DFT results

Q: What does PBE+D3(BJ) give for 2H-TaS2?
A: The lowest zone-centre optic mode frequency (negative when imaginary) is 30.97 1/cm.

Q: What does HSE give for SrSc2TiO6 [P4/mmm] (on the lattice of SrAl2TiO6)?
A: The calculated bandgap energy is 0.97 eV.

Task: estimate the MACE-MPA-0+D3(BJ) (machine-learned potential) result for CdHg4STe4 [Imm2].
Answer: compression modulus 40 GPa

Task: estimate the r²SCAN result for YAlN2 [P4/mmm, tetragonal] (in the unit cell of YScN2).
Answer: lowest zone-centre optic mode frequency (negative when imaginary) -342.7 1/cm

Q: What does LDA give for TaCu [P4/nmm, tetragonal]?
A: The mean density of states in a window of roughly ±0.2 eV centred on E_F is 0.928 states/eV per atom and the mean magnitude of the group velocity on the Fermi surface is 3.092 10⁵ m/s.

Q: What does PET-MAD-S 1.6 (machine-learned potential) give for NbWO4 [Cmmm, orthorhombic] (remark: without LO-TO splitting)?
A: The highest phonon wavenumber at q = 0 (without LO–TO splitting) is 716 1/cm.

Task: estimate the GGA-PBE result for rock-salt ZrN [Fm-3m, cubic].
Answer: mean density of states in a window of roughly ±0.2 eV centred on E_F 0.335 states/eV per atom, mean magnitude of the group velocity on the Fermi surface 10.22 10⁵ m/s, Voigt–Reuss–Hill shear modulus 151.1 GPa, Hill-averaged Young's modulus 377.1 GPa, C11 528.8 GPa and C12 109.5 GPa
Experiment gives ZrN (Fm-3m) a shear modulus of 153 GPa (rock salt, average shear modulus), a Young's modulus of 510 GPa (fcc), a C11 of 471 GPa (rock salt) and a C12 of 88 GPa (rock salt).

Task: estimate the vdW-DF2 result for ordered In0.625Al0.375N [P1, triclinic] (remark: doubtful: it includes the strain energy of another functional's geometry).
Answer: energy relative to the C2/m ordering with 50% unlike pairs -443.1 meV per atom

Q: What does GGA-PBE give for Ti2N2O [Cmc2_1, orthorhombic] (+2% [100] uniaxial strain)?
A: The calculated bandgap energy is 2.03 eV.

Task: estimate the HSE result for Sc2Ge2Te5 [P-3m1, trigonal] (biaxially strained by +1.2% in the (0001) plane).
Answer: calculated lowest direct band-gap energy E_dir 1.051 eV

Q: What does r²SCAN give for CdBe4S3Se2 [R3m, rhombohedral]?
A: The directionally averaged hole effective mass (harmonic mean) is 0.697 m0.

Task: estimate the HSE result for DyGaO3 [R3c].
Answer: net spin moment 1.00 μ_B/atom

Task: estimate the PBE+D3(BJ) result for ZrReS4 [P-6m2, hexagonal].
Answer: ρ_calc 5.800 g/cm³, average nearest-neighbor distance 2.476 angstrom, lattice parameter along the a axis 3.378 angstrom, lattice constant c 11.75 angstrom and mean distance between the rhenium site and the 6 closest atoms 2.416 angstrom

Task: estimate the GGA-PBEsol result for CuInF4 [C2/m, monoclinic] (biaxially strained by -2.4% in the (001) plane).
Answer: mean atomic volume 13.6 Å³/atom

Task: estimate the GGA-PBEsol result for SiO2 [I4_1/amd, tetragonal].
Answer: ρ_calc 3.799 g/cm³, average nearest-neighbor distance 1.771 angstrom, lattice parameter along the a axis 3.516 angstrom, lattice constant c 8.496 angstrom and minimum Si–neighbor distance d_min 1.771 angstrom
When SiO2 (hexagonal) is measured, the density is 2650 kg/m³ (298 K).

Q: What does r²SCAN give for Cu2SnO4 [Fd-3m, cubic]?
A: The net spin moment is 0.29 μ_B/atom.